Relaxed structures from a DFT study of these cases:
- bulk wurtzite Al0.67Sc0.33N; ordered alloy with zigzag chains of the rarer cation, stress-free
- bulk rock-salt TiN; stress-free
- a shorted capacitor of wurtzite Al0.67Sc0.33N (0001) between Ti-ended TiN(111) electrodes; 8 cation planes thick, ordered alloy with zigzag chains of the rarer cation, rock-salt TiN strained to fit the film, single domain

They can include metastable forms, forms that only their symmetry keeps from distorting, and reference structures, such as a clean host or a free molecule. Many lattices were held, and may come from another functional. Learned potentials proposed many of the starting structures, and made any amorphous part.

A periodic stack of film and electrode (14 Al, 3 Mg, 36 N, 7 Sc and 16 Ti atoms), relaxed in r2SCAN+rVV10 with its third lattice vector free:
76
Lattice="5.6364 0 0 -2.8182 4.9051 0 0.9422 -3.3383 30.1484" pbc="T T T"
N 2.96 1.747 1.748
N 0.143 2.968 1.747
N 5.492 -0.096 2.073
Sc 1.979 -0.096 2.229
Al -0.93 1.595 2.436
Al 1.888 3.118 2.437
N -1.012 1.703 4.293
N 1.806 3.01 4.294
N 2.067 -0.096 4.407
Sc -0.023 -0.096 4.76
Al 2.849 1.57 4.896
Al 0.03 3.143 4.896
N 2.917 1.673 6.768
N 0.098 3.039 6.768
N -0.118 -0.096 6.937
Sc 1.958 -0.096 7.326
Al -0.935 1.583 7.366
Al 1.884 3.129 7.365
N -1.016 1.69 9.243
N 1.802 3.024 9.243
N 2.038 -0.096 9.482
Sc -0.069 -0.096 9.777
Al 2.851 1.599 9.874
Al 0.033 3.115 9.876
N 2.933 1.708 11.752
N 0.114 3.008 11.755
N -0.152 -0.095 11.906
Sc 1.948 -0.093 12.205
Al -0.932 1.576 12.372
Al 1.887 3.139 12.371
N 2.014 -0.086 14.309
N -0.99 1.663 14.268
N 1.826 3.055 14.269
Sc -0.005 -0.093 14.842
Al 2.835 1.549 14.87
Al 0.008 3.179 14.856
Mg 2.628 -0.125 17.515
Mg 1.342 2.455 17.466
Mg -1.513 2.245 17.575
N 2.692 -1.804 18.859
N 5.519 -1.831 18.913
N 4.067 0.648 18.906
Ti 4.12 -0.978 19.987
Ti 1.271 -1.026 20.103
Ti -0.154 1.462 20.085
Ti 2.703 1.467 20.131
N -0.128 -0.173 21.318
N 2.687 -0.182 21.338
N -1.531 2.276 21.329
N 1.273 2.278 21.335
Ti 2.696 -1.807 22.575
Ti 5.5 -1.801 22.574
Ti 1.273 0.644 22.601
Ti 4.103 0.636 22.574
N 1.279 -0.992 23.869
N 4.094 -0.994 23.873
N -0.129 1.46 23.862
N 2.689 1.459 23.87
Ti 1.288 -2.63 25.133
Ti 2.681 -0.178 25.146
Ti 4.091 -2.641 25.156
Ti -0.126 -0.167 25.151
N 2.704 -1.816 26.414
N 5.496 -1.81 26.368
N 1.267 0.633 26.4
N 4.096 0.672 26.377
Ti 1.268 -1.017 27.58
Ti 4.11 -0.921 27.588
Ti -0.121 1.457 27.645
Ti 2.676 1.467 27.568
N 5.484 -1.651 29.229
N 2.661 -0.328 29.201
N 0.1 1.47 29.871
Al 0.91 -0.199 30.049
Al 3.737 -1.774 30.051
Sc 3.668 1.467 30.06

A periodic stack of film and electrode (14 Al, 3 Mg, 36 N, 7 Sc and 16 Ti atoms), relaxed in r2SCAN+rVV10 with its third lattice vector free:
76
Lattice="5.6364 0 0 -2.8182 4.9051 0 -1.3719 -2.4462 30.1042" pbc="T T T"
N 2.883 1.772 1.837
N 0.068 3.129 1.833
N -0.166 -0.004 2.041
Sc 1.923 -0.004 2.399
Al -0.974 1.681 2.446
Al 1.844 3.219 2.447
N -1.052 1.78 4.331
N 1.766 3.118 4.333
N 1.999 -0.004 4.546
Sc -0.099 -0.004 4.848
Al 2.809 1.682 4.939
Al -0.009 3.214 4.94
N 2.887 1.782 6.818
N 0.068 3.115 6.819
N -0.171 -0.004 7.005
Sc 1.921 -0.004 7.318
Al -0.974 1.676 7.422
Al 1.844 3.221 7.421
N -1.048 1.775 9.3
N 1.77 3.122 9.3
N 2 -0.004 9.482
Sc -0.085 -0.004 9.819
Al 2.809 1.675 9.897
Al -0.01 3.222 9.897
N 2.884 1.775 11.775
N 0.066 3.121 11.775
N -0.163 -0.004 11.993
Sc 1.933 -0.004 12.306
Al -0.977 1.686 12.383
Al 1.841 3.211 12.384
N -1.06 1.793 14.259
N 1.758 3.103 14.259
N 2.015 -0.005 14.48
Sc -0.097 -0.004 14.735
Al 2.811 1.683 14.882
Al -0.008 3.212 14.883
N -0.231 -0.003 16.844
N 2.885 1.806 16.77
N 0.066 3.09 16.773
Sc 1.876 -0.003 17.29
Al 1.845 3.251 17.349
Al -0.975 1.645 17.352
Ti -0.876 -0.01 19.847
Ti -2.348 2.427 19.903
Ti 0.487 2.476 19.902
Ti 1.908 -0.001 20.076
N 1.892 -1.654 21.136
N -0.916 -1.633 21.123
N -2.299 0.815 21.132
N 0.482 0.831 21.128
Ti 0.486 -0.818 22.377
Ti 3.32 -0.821 22.368
Ti -0.914 1.634 22.368
Ti 1.904 1.642 22.383
N -0.916 0.003 23.67
N 1.899 0.001 23.665
N -2.325 2.454 23.664
N 0.492 2.451 23.67
Ti -0.924 -1.633 24.948
Ti 1.9 -1.63 24.945
Ti -2.328 0.813 24.944
Ti 0.488 0.821 24.982
N 0.501 -0.809 26.198
N 3.304 -0.815 26.161
N -0.919 1.626 26.205
N 1.886 1.645 26.202
Ti -0.927 -0.044 27.414
Ti 1.94 0.018 27.423
Ti -2.339 2.453 27.409
Ti 0.455 2.486 27.444
N 0.453 0.83 28.774
N 3.272 -0.834 28.855
N -2.418 2.455 29.278
Mg 1.386 -0.796 29.948
Mg -1.446 0.792 29.943
Mg 4.158 -2.439 30.065
